bare C54-TiSi2(001), surface Ti atom (bonded to 7 Si, and to F of the adsorbate; 0.1 Å above the adsorbate-free surface's top heavy atom; one of 3 alike) beside reacted WF6 (split into F4W (on Si and Ti), F (on Si and Ti) and F (on Ti)), coverage 0.64 per nm² by PBEsol ΔSCF on r2SCAN+rVV10 geometries (remark: its lab check passed, but had no case like this; the thin slab distorts; the surface is metastable, as it has a lower form; other products may be lower) => core-level Ti 2p3/2 binding-energy shift (relative to the substrate's own line) 0.92 eV
bare TiN(100), surface Ti atom (bonded to 5 N, and to C of the adsorbate; level with the adsorbate-free surface's top heavy atom; one of 2 alike) beside intact adsorbed thiophene, coverage 0.86 per nm² by r2SCAN ΔSCF on r2SCAN+rVV10 geometries (remark: its lab check passed, but had no case like this) => core-level Ti 2p3/2 binding-energy shift (relative to the substrate's own line) 0.29 eV, initial-state part of the Ti 2p3/2 shift (relative to the substrate's own line) 0.30 eV, final-state (screening) part of the Ti 2p3/2 shift (relative to the substrate's own line) -0.01 eV
bare anatase-phase TiO2 (101) substrate, surface Ti atom (bonded to 5 O, and to Cl of the adsorbate; 0.7 Å below the adsorbate-free surface's top heavy atom; one of 3 alike) beside the adsorbed product of the step HfCl4 → HfCl3* + Cl*, 0.86 nm⁻² coverage by r2SCAN ΔSCF on r2SCAN+rVV10 geometries (remark: its lab check passed, but had no case like this; the product may have lower forms; less sure, as electrons probably drifted into a level that the hole pulls down; less sure for a transition metal in a compound) => core-level Ti 2p3/2 binding-energy shift (relative to the substrate's own line) 0.04 eV, final-state (screening) part of the Ti 2p3/2 shift (relative to the substrate's own line) 0.08 eV